Computed values

Al3 Au7 (#186), substitutional In impurity at the Al site, on 1 of 12 sublattice sites; r²SCAN; a: 8.299 Å; lattice parameter c: 5.921 Å; doped-site bond distance d_avg, averaged over the 8 nearest neighbours: 2.832 Å; relative change in mean atomic volume: 0.916 %